Computed values

Compound & Symmetry & Case & Theory & Result \\
\hline
monoclinic C2Si3 & Cm & -1.2% strain applied along the [100] axis & PBEsol & distance from C to its farthest first-shell neighbor 1.926 Å; mean transverse strain ε_trans 0.340 % \\
monoclinic TaNb2CO2 & Cm & +1% strain applied along the [010] axis & PBE & distance from C to its farthest first-shell neighbor 2.290 Å; mean transverse strain ε_trans -0.251 % \\
orthorhombic HfTiC2 & Pmmn & - & PBE & distance from C to its farthest first-shell neighbor 2.315 Å \\
orthorhombic Si7C9 & Pmm2 & 1.5 GPa & r2SCAN+rVV10 & distance from C to its farthest first-shell neighbor 1.713 Å; relative volume variation -3.587 % \\